Calculated properties

DFT (r2SCAN) run on Ti9Ta7N24 (space group R-3) finished: bulk elastic modulus = 256 GPa
r2SCAN+rVV10 run on ZnTcO3F3 (space group P21) finished: shear modulus = 31 GPa, elastic modulus = 74 GPa
r2SCAN+rVV10 run on Ba2CaB2N4 (space group C2/m), (100) surface finished: specific surface energy = 1.16 J m⁻²
r2SCAN+rVV10 run on boron oxide (space group R-3) finished: exfoliation energy = 19.1 meV/Å^2
DFT (r2SCAN) run on Ti2CuZnSi2 (space group Pmn21) finished: formation enthalpy = -0.50 eV per atom
r2SCAN+rVV10 run on Ba11Ca6MgB12N24 (20-1) (space group Cm) finished: specific surface energy = 0.97 J m⁻²
hybrid DFT (HSE06) run on Sr5Cr2O7 (space group Immm) finished: calculated bandgap energy = 2.46 eV
DFT (r2SCAN) run on Rb2Hf5TaN9 (space group Cm) finished: crystal density = 8.85 g/cm^3, energy of cohesion = 6.54 eV per atom